Si(100)-(2×1), with one Cl on each dimer atom, reaction HfCl4 → HfCl4 (which only trades Cl with the surface, and is left with no bond to it), 1.18 nm² cell by r²SCAN+rVV10 (remark: a product has no bond to the surface, and might desorb) → length of the new Cl-Si bond in the product 2.07 angstrom